Compound	Case	Theory	Remark	Result
one scandium atom on an unsupported, defect-free hexagonal bilayer of SiO2	transition state for permeation through the layer	r²SCAN+rVV10	-	out-of-plane distance from the center plane of the sheet 0.53 Å; q_Bader(Sc) 0.60 e; Hirshfeld magnetic moment of Sc 1.88 μB; total magnetisation 3 μB; shortest Sc-O distance 2.61 Å; shortest Sc-Si distance 2.87 Å
single Cu atom on free-standing monolayer 1H-MoS2 doped with O at both S sites of one column	at the relaxed adatom position	r²SCAN+rVV10	this method missed its lab check	out-of-plane distance from the center plane of the sheet 2.61 Å
one Y atom on free-standing monolayer 1T-SnS2 with two S vacancies, one in each face and as close as they can be	where it lands	r²SCAN+rVV10	this method missed its lab check	out-of-plane distance from the center plane of the sheet 1.81 Å
one Sr atom on free-standing monolayer h-BN with a six-atom hole (one ring)	where it lands	r²SCAN+rVV10	this method missed its lab check	out-of-plane distance from the center plane of the sheet 0.02 Å
Mn adatom on a free-standing 1T-HfS2 monolayer with a nearest-neighbour S divacancy across the layer, one vacancy in the top and one in the bottom face	at the relaxed adatom position	r²SCAN+rVV10	this method missed its lab check	out-of-plane distance from the center plane of the sheet 1.65 Å
one Pd atom on a free-standing h-BN monolayer with a four-atom vacancy (one N atom plus its three nearest neighbors removed)	at the relaxed adatom position	r²SCAN+rVV10	this method missed its lab check	out-of-plane distance from the center plane of the sheet 0.02 Å
single Re atom on freestanding pristine monolayer TiS2 in the 1T phase	at the relaxed adatom position	r²SCAN+rVV10	this method missed its lab check	out-of-plane distance from the center plane of the sheet 1.97 Å
one Ir atom on free-standing monolayer 1H-MoS2 with a 21.8° tilt boundary of pentagons and heptagons, with Mo-Mo bonds	at the transition state for passing through	r²SCAN+rVV10	-	out-of-plane distance from the center plane of the sheet 0.40 Å; q_Bader(Ir) -0.32 e; Hirshfeld magnetic moment of Ir 0.00 μB; total magnetisation 1 μB; shortest Ir-S distance 2.28 Å; shortest Ir-Mo distance 2.41 Å
one aluminum atom on a free-standing, defect-free hexagonal BN monolayer	at the relaxed adatom position	r²SCAN+rVV10	this method missed its lab check	out-of-plane distance from the center plane of the sheet 2.70 Å
one Li atom on suspended single-layer 1H-WSe2 with two adjacent Se2 double vacancies, each an empty column	transition state for permeation through the layer	r²SCAN+rVV10	-	out-of-plane distance from the center plane of the sheet 0.00 Å; q_Bader(Li) 0.84 e; Hirshfeld magnetic moment of Li 0.14 μB; total magnetisation 3 μB; shortest Li-W distance 2.41 Å; distortion energy of the sheet 0.67 eV
single V atom on suspended h-BN monolayer with a tetravacancy centred on one N whose 6 edge atoms are each terminated by one H	at the relaxed adatom position	r²SCAN+rVV10	this method missed its lab check	out-of-plane distance from the center plane of the sheet 2.36 Å
one Ti atom on a free-standing 1H-WSe2 sheet missing one complete WSe_6 trigonal prism	transition state for permeation through the layer	r²SCAN+rVV10	-	out-of-plane distance from the center plane of the sheet 0.15 Å; q_Bader(Ti) 1.24 e; Hirshfeld magnetic moment of Ti 0.96 μB; total magnetisation 2 μB; shortest Ti-W distance 2.99 Å; distortion energy of the sheet 1.01 eV